amorphous As20Sb11Te69 by r2SCAN+rVV10 (remark: a learned potential made the glass) → ρ 5.650 g/cm3, elastic modulus (E) 20.060 GPa, ⟨CN⟩ 2.497, bond length (mean) 2.781 Å, formation energy per atom 0.087 eV per atom
(Hf$_{0.46}$Ti$_{0.37}$Zr$_{0.17}$)O$_2$ glass by r2SCAN meta-GGA (remark: a learned potential made the glass) → total dielectric constant (electronic + ionic) 23.508
amorphous Hf62Al38 oxide by r2SCAN+rVV10 (remark: a learned potential made the glass) → harmonic c$_V$ at 100 K 0.128 J/(g K), harmonic c$_V$ at 150 K 0.198 J/(g K), harmonic c$_V$ at 200 K 0.256 J/(g K), harmonic c$_V$ at 250 K 0.302 J/(g K), harmonic c$_V$ at 300 K 0.336 J/(g K), harmonic c$_V$ at 400 K 0.382 J/(g K)
indium silicon oxide glass (In$_{0.7}$Si$_{0.3}$O$_{1.65}$) by r2SCAN+rVV10 (remark: a learned potential made the glass) → ρ 5.51 g/cm3